Rb4SnO4 (P-1)
functional: DFT-HSE06
theoretical band gap: 3.76 eV

Sr3Ga2O6 (I4/mmm, tetragonal)
functional: DFT-HSE06
theoretical band gap: 2.86 eV

ordered GaSe0.75S0.25 (P-6m2, hexagonal)
functional: HSE06+D3
theoretical band gap: 1.84 eV

PdSi (P213)
functional: DFT-r2SCAN
theoretical band gap: 0.00 eV
lab value: PdSi (B31, Pnma): band gap 0 eV (a metal, no gap)